First-principles data

[PET-OMat-S (machine-learned potential)] BrCl5Cs2Pb2 (space group Cmmm, No. 65): enthalpy of formation = -1.66 eV atom⁻¹
[MACE-MPA-0 (machine-learned potential)] TaCr2CN2 (space group Amm2): enthalpy of formation = -0.43 eV atom⁻¹
[LDA] TaSnSe4 (space group P-3m1) (remark: doubtful: it includes the strain energy of another functional's geometry): enthalpy of formation = -0.42 eV atom⁻¹
[PBE] CdTe3Zn2 (space group Cmc2_1, No. 36): enthalpy of formation = -0.45 eV atom⁻¹
[PET-MAD-S 1.6 (machine-learned potential)] Ag2BrF (space group Amm2, No. 38): enthalpy of formation = -0.78 eV atom⁻¹
[PBEsol] N2NbTa (space group P-6m2, No. 187): enthalpy of formation = -1.30 eV atom⁻¹
[SCAN] CHfTi (space group R3m, No. 160) (remark: doubtful: it includes the strain energy of another functional's geometry): enthalpy of formation = -0.74 eV atom⁻¹
[PBE] Ge4NiPtRu2 (space group Pm, No. 6): enthalpy of formation = -0.33 eV atom⁻¹